reaction Ni(dmap)2* → Ni(CH3N(CH3)CH2C(CH3)O)(dmap)* + H* on Al/Ni-terminated NiAl(110) precovered with 4.9 C2H5 per nm², 1.64 nm² cell, dmap: 1-dimethylamino-2-propoxide by RPBE//rev-vdW-DF2 (remark: the barrier may be too high, as the path starts above the reactants' lowest state; the reactant is unbound in this method, so this means little) => E$_{a}$ from the adsorbed reactant 2.43 eV
*H$_{2}$O → *OH + *H on CH$_{3}$*-precovered Ru(0001), 6.9 CH$_{3}$* nm⁻², lateral cell area: 1.02 nm² by rev-vdW-DF2 (remark: this method missed its lab check on clean surfaces' barriers) => E$_{a}$ from the adsorbed reactant 0.56 eV, reverse activation energy relative to the separately adsorbed products 0.76 eV, ΔΔE_TS (covered − clean, each vs. gas phase) 0.00 eV
the reaction CH3CH2I* → CH2CH2I* + H* on Rh(111) precovered with 6.0 Cl per nm², 1.01 nm² cell by RPBE//rev-vdW-DF2 => E$_{a}$ from the adsorbed reactant 1.69 eV, reverse activation energy relative to the separately adsorbed products 0.50 eV, ΔΔE_TS (covered − clean, each vs. gas phase) 1.78 eV
loss of N(CH$_{3}$)$_{2}$ from Al(N(CH$_{3}$)$_{2}$)2(EtCp)* to give Al(N(CH$_{3}$)$_{2}$)(EtCp)* and N(CH$_{3}$)$_{2}$* on the mixed Al/Ir termination of IrAl(110) by rev-vdW-DF2 (remark: this method missed its lab check; an adsorbate's ring lies on the surface, and has nearly left its metal) => E$_{a}$ from the adsorbed reactant 1.09 eV